Calculated properties

Sn<sub>3</sub>GeSi<sub>6</sub> in R3m, No. 160, +2.25% shear strain between [0001] and [11-20] by r²SCAN => minimum optical phonon frequency ω<sub>min</sub> at the Γ point (imaginary modes negative) 42.73 1/cm